Simulation summary

With PBEsol, we obtain for ScCoC2 in Amm2 a cell volume per atom of 10.2 Å³/atom.
With HSE06, we obtain for Al2Mn6O in P-3m1 a maximum atom-resolved spin moment of 3.923 μB.
With WC, we obtain for PtU in Cmcm ((001) in-plane biaxial strain of +3.6%, no out-of-plane cell relaxation) (remark: doubtful: a label or description may not fit the structure that was computed) a magnetic moment of 0.63 μB/atom. In experiments on unstrained PtU (CrB type, Cmcm), the saturation moment per atom is 0.113 μB.
With WC, we obtain for MgTi3Ir4 in R-3m a calculated band-gap energy of 0.00 eV.
With SCAN+rVV10, we obtain for ZnPdLa2O6 in R-3 a formation energy of -2.57 eV atom⁻¹.
Calculations on ZnBa4O5 in I4 with LDA (remark: doubtful: it includes the strain energy of another functional's geometry) yield a formation energy of -2.52 eV atom⁻¹.
Calculations on dichromium boride in Fddd (+1.2% equibiaxial strain in (001)) with r2SCAN yield a density of electronic states g(E) within roughly 0.4 eV on either side of the Fermi level of 0.766 states/eV per atom, an E(ε) − E(0) of 5.524 meV atom⁻¹ and a mean in-plane stress σ∥ (positive = tensile) of 7.803 GPa.
With mBEEF, we obtain for Al6Cu3Ru in P3m1 a cell volume per atom of 14.7 Å³/atom.
Calculations on MoTiHfS6 in R3 with PBEsol (remark: doubtful: it includes the strain energy of another functional's geometry) yield a formation energy of -1.22 eV atom⁻¹.
Calculations on AlAgGeO4 in I-4 (+2.4% equibiaxial strain in (001)) with HLE17 yield a me* of 0.58 m_0.
Calculations on Zn2MnBa2As2O2 in I4/mmm (antiferromagnetic order between adjacent (101) planes) with WC yield a magnetic moment of 0.00 μB/atom.
Calculations on InAgSeTe in R3m (+2.4% equibiaxial strain in (0001)) with PBEsol (remark: doubtful) yield an average electron speed at the Fermi level of 3.378 10⁵ m/s.
Calculations on C12F8AuN5O3 in C2 with PBEsol (remark: doubtful) yield a me* of 4.48 m_0.
Calculations on Sn2Ru3Nb2 in R3m with r2SCAN yield a formation energy of -0.38 eV atom⁻¹.
Calculations on InScTi6N2 in P4/mmm with PET-OMAD-S (machine-learned potential) (remark: without LO-TO splitting) yield a highest phonon wavenumber at q = 0 (without LO–TO splitting) of 596 1/cm.
Calculations on AlGa2B2As5 in Cm ((010) in-plane biaxial strain of +1%, no out-of-plane cell relaxation) with AK13 yield a hole effective mass mh* harmonically averaged over directions of 0.240 m_0.